formula & symmetry & method & result \\
\hline
AlRh2Sc & Fm-3m & r²SCAN & electrical resistivity due to phonon scattering at 300 K in the direction of highest conductivity, calculated with r²SCAN 7.22 uOhm cm; maximum-to-minimum directional resistivity ratio from the r²SCAN functional 1; ρ_ph(77 K) from Ziman's formula with r2SCAN 0.83 uOhm cm; r2SCAN phonon-limited TCR at 300 K 0.39 % per K; Drude relaxation time at 300 K 87.4 fs; intraband plasma energy at the r2SCAN level 2.79 eV \\
H3NiYb & Pm-3m & r²SCAN & electrical resistivity due to phonon scattering at 300 K in the direction of highest conductivity, calculated with r²SCAN 5.38 uOhm cm; maximum-to-minimum directional resistivity ratio from the r²SCAN functional 1; phonon-limited electrical resistivity at 77 K from the Ziman formula 0.49 uOhm cm; r2SCAN phonon-limited TCR at 300 K 0.67 % per K; Drude momentum relaxation time at T = 300 K calculated with r²SCAN 56.6 fs; intraband plasma energy at the r2SCAN level 4.01 eV \\
Ga3Zr2 & Fdd2 & r²SCAN & electrical resistivity due to phonon scattering at 300 K in the direction of highest conductivity, calculated with r²SCAN 27.04 uOhm cm; maximum-to-minimum directional resistivity ratio from the r²SCAN functional 2.36; ρ_ph(77 K) from Ziman's formula with r2SCAN 6.05 uOhm cm; r2SCAN phonon-limited TCR at 300 K 0.362 % per K; Drude momentum relaxation time at T = 300 K calculated with r²SCAN 11.3 fs; intraband plasma energy at the r2SCAN level 3.32 eV \\
Ga2MgZr & P4/mmm & r²SCAN & electrical resistivity due to phonon scattering at 300 K in the direction of highest conductivity, calculated with r²SCAN 8.31 uOhm cm; maximum-to-minimum directional resistivity ratio from the r²SCAN functional 1.19; ρ_ph(77 K) from Ziman's formula with r2SCAN 1.33 uOhm cm; r2SCAN phonon-limited TCR at 300 K 0.367 % per K; Drude momentum relaxation time at T = 300 K calculated with r²SCAN 17.4 fs; intraband plasma energy at the r2SCAN level 5.51 eV \\